{"formula": "Ag", "sg": "Fm-3m", "case": "interstitial H next to a vacancy of Ag", "xc": "r²SCAN + defect scattering theory", "specific residual resistivity (dilute limit) [μΩ cm per at.%]": 3.98}
{"formula": "scandium trialuminide", "sg": "#221", "case": "single additional Sc atom, on an Al site, having kicked out the Al atom", "xc": "LAK + defect scattering theory", "remark": "not checked against measurements; less reliable, as a host atom has left its site", "specific residual resistivity (dilute limit) [μΩ cm per at.%]": 26.9}
{"formula": "dihafnium silicide", "sg": "#140", "case": "defect pair of a Hf monovacancy and an interstitial O atom", "xc": "RPBE + defect scattering theory", "remark": "not checked against measurements", "average residual resistivity per at.% over crystal directions, dilute limit [μΩ cm per at.%]": 90.3}
{"formula": "Ru2Si", "sg": "#62", "case": "single additional Ru atom, on a Si site, having kicked out the Si atom", "xc": "LAK + defect scattering theory", "remark": "not checked against measurements; less reliable, as a host atom has left its site; may depend on the cell's size", "average residual resistivity per at.% over crystal directions, dilute limit [μΩ cm per at.%]": 117}
{"formula": "nickel disilicide", "sg": "#225", "case": "C at a vacancy of Ni near Ni on Si's site", "xc": "RPBE + defect scattering theory", "remark": "not checked against measurements; the real crystal may never be dilute in its defects; may depend on the cell's size", "specific residual resistivity (dilute limit) [μΩ cm per at.%]": 36.2}
{"formula": "Al8Mo3", "sg": "#12", "case": "defect pair of an Al monovacancy and an interstitial O atom, V_Al(4i) whose nearest Al neighbor lies at 2.65 Å, β = 101°", "xc": "PBEsol + defect scattering theory", "remark": "not checked against measurements; only the initial slope, as a whole at.% may add far less; may not be converged with the cell's size", "average residual resistivity per at.% over crystal directions, dilute limit [μΩ cm per at.%]": 4010}
{"formula": "CuAl", "sg": "#12", "case": "F at a vacancy of Cu near Cu on Al's site, on one Al 2d site, cell angle β = 125°", "xc": "RPBE + defect scattering theory", "remark": "not checked against measurements; another form has nearly the same energy", "average residual resistivity per at.% over crystal directions, dilute limit [μΩ cm per at.%]": 19.1}